Computed values

ordered Sn0.8Si0.2 (No. 15) | r2SCAN | formation energy 0.1 eV per atom
CoSbO2(PO4) (No. 2) | r²SCAN+U+rVV10 | formation energy -1.8 eV per atom
CaHfO (No. 164) | r2SCAN | formation energy -2.1 eV per atom
TiSnSi (No. 164) | r2SCAN | formation energy -0.2 eV per atom
NaAcAlNbO6 (No. 146) | r2SCAN | formation energy -3.2 eV per atom
FeScRuO5 (No. 12) | r²SCAN+U | formation energy -2.1 eV per atom
PmScSiO5 (No. 15) | r2SCAN | formation energy -3.5 eV per atom
Ti3VFe4Sb4 (No. 6) | r2SCAN | formation energy -0.2 eV per atom
MgWMo2Se6 (C2/c) | r²SCAN+rVV10 | formation energy -0.8 eV per atom
Ni3Co6S8 (R3m) | r²SCAN+rVV10 | formation energy -0.5 eV per atom
Cu2Fe2WS5 (P21/c) | r²SCAN+rVV10 | formation energy -0.5 eV per atom
molybdenum sesquioxide (No. 61) | r²SCAN+U | formation energy -1.9 eV per atom